Simulation summary

Q: What does PBEsol+D3 give for the (11-20) surface of NaInSe2 in R-3m (9.9 Å film)?
A: The electron affinity is 4.0 eV.

Task: estimate the LDA result for the (010) surface of InAl2As3 in Pmn21 (12.4 Å film).
Answer: electron affinity 4.3 eV

Q: What does r2SCAN give for the (100) surface of Cd5S2Se3 in I-4m2 (6.3 Å film)?
A: The electron affinity is 4.0 eV.

Task: estimate the LDA result for a (001)-oriented surface of monoclinic thallium mercury bromide (Tl2HgBr4) in No. 12 (7.4 Å thick).
Answer: electron affinity 3.4 eV

Q: What does TASK give for the (100) tetragonal B3N2P surface in No. 119 (6.9 Å thick)?
A: The electron affinity is 3.8 eV.

Q: What does HSE06 give for the (100) surface of BaSrPtO3 in C2/m (19.4 Å film)?
A: The electron affinity is 0.9 eV.

Q: What does r2SCAN+rVV10 give for an ultrathin sheet of monoclinic nickel sulfide (NiS2) in No. 14 (1 monolayer)?
A: The electron affinity is 4.4 eV.

Task: estimate the r2SCAN result for the (010) double perovskite Ca2AlNbO6 surface (8.1 Å thick).
Answer: electron affinity 3.0 eV

Q: What does SCAN+rVV10 give for the (010) surface of MgHgS2 in Cm (10.3 Å film)?
A: The electron affinity is 4.3 eV.

Q: What does vdW-DF3-opt1 give for an ultrathin sheet of trigonal Sc2CF2 in No. 164 (4-layer slab)?
A: The electron affinity is 4.2 eV.

Q: What does PBEsol give for the (110) surface of SrCaZnAs2 in Cmc21 (8.2 Å film)?
A: The electron affinity is 2.2 eV.

Task: estimate the HISS+SOC result for a (11-20)-oriented surface of rhombohedral calcium lanthanum bismuth oxide (Ca2LaBiO6) in No. 148 (9.0 Å thick).
Answer: electron affinity 3.2 eV

Q: What does r2SCAN+D3(BJ) give for the (100) monoclinic Na2CN2 surface in No. 12 (9.5 Å thick)?
A: The electron affinity is 1.4 eV.

Q: What does LDA give for the (010) surface of AgHgSI in P212121 (3.8 Å film)?
A: The electron affinity is 4.0 eV.

Task: estimate the mBEEF result for the (010) monoclinic BaCF surface in No. 12 (10.8 Å thick).
Answer: electron affinity 0.9 eV

Q: What does HSE06 give for an ultrathin sheet of Sb2AsS2?
A: The electron affinity is 3.2 eV.

Q: What does PBEsol+D3(BJ)-ATM give for an ultrathin sheet of rhombohedral Sb2S2Te in No. 160 (1 monolayer) (remark: doubtful)?
A: The electron affinity is 4.0 eV.

Task: estimate the r2SCAN result for an ultrathin sheet of ordered WSe1.5Te0.5 (remark: doubtful).
Answer: electron affinity 5.1 eV

Task: estimate the BLYP result for the (010) surface of Pb4S3Se in P21/m (10.5 Å film).
Answer: electron affinity 3.5 eV

Q: What does HSEsol give for a (010)-oriented surface of orthorhombic indium gallium antimonide (In2GaSb3) in No. 44 (20.3 Å thick)?
A: The electron affinity is 4.1 eV.

Q: What does r2SCAN give for a (11-20)-oriented surface of trigonal rubidium sodium iridium bromide (Rb2NaIrBr6) in No. 164 (11.0 Å thick)?
A: The electron affinity is 3.8 eV.

Task: estimate the BLYP result for the (001) orthorhombic Ca2SiS4 surface in No. 70 (11.2 Å thick).
Answer: electron affinity 2.9 eV

Task: estimate the EV93 result for a (110)-oriented surface of tetragonal lead tin sulfide (Pb4SnS5) in No. 87 (13.1 Å thick).
Answer: electron affinity 2.4 eV

Task: estimate the r2SCAN result for a (010)-oriented surface of orthorhombic sodium cadmium arsenide (NaCdAs) in No. 62 (8.9 Å thick).
Answer: electron affinity 3.5 eV